First-principles data

[PBE+U] A-site-ordered BaLaMn2O6: E_form = -2.8 eV atom⁻¹
[LDA] HfZr2C3 (P-3m1, no. 164) (remark: doubtful: it includes the strain energy of another functional's geometry): E_form = -0.9 eV atom⁻¹
[LDA] InB3P4 (Amm2, no. 38) (remark: doubtful: it includes the strain energy of another functional's geometry): E_form = 0.5 eV atom⁻¹
[r2SCAN+rVV10] ZnCdGa4Se8 (C2, no. 5) (remark: doubtful: it includes the strain energy of another functional's geometry): E_form = -0.7 eV atom⁻¹
[PBEsol] HfWO5 (I4mm, no. 107): E_form = -2.6 eV atom⁻¹
[rev-vdW-DF2] PdReSe2Te2 (Pm): E_form = -0.1 eV atom⁻¹
[rSCAN] BiScO3 (R3c, no. 161) (remark: doubtful: it includes the strain energy of another functional's geometry): E_form = -2.6 eV atom⁻¹
[MACE-MPA-0 (machine-learned potential)] Zn2PI (R-3m): E_form = -0.2 eV atom⁻¹
[PBEsol] BiSbS3, freestanding sheet: E_form = -0.3 eV atom⁻¹
[MACE-MPA-0 (machine-learned potential)] RhCuAl4 (I422, no. 97): E_form = -0.5 eV atom⁻¹
[SevenNet-l3i5 (machine-learned potential)] MgScInC (P-6m2, no. 187): E_form = -0.2 eV atom⁻¹
[r²SCAN] ZrSi5N8 (R-3m, no. 166) (remark: doubtful: it includes the strain energy of another functional's geometry): E_form = -1.0 eV atom⁻¹
[rev-vdW-DF2] Cd2Hg2S3Se (P3m1, no. 156): E_form = -0.5 eV atom⁻¹
[SCAN] LuScTi2O7 (C2/m) (remark: doubtful: it includes the strain energy of another functional's geometry): E_form = -3.7 eV atom⁻¹
[SevenNet-0 (machine-learned potential)] Hg2SnF6 (P-31m): E_form = -1.6 eV atom⁻¹
[PBEsol] Sc2SiGeO7 (Cm, no. 8): E_form = -3.0 eV atom⁻¹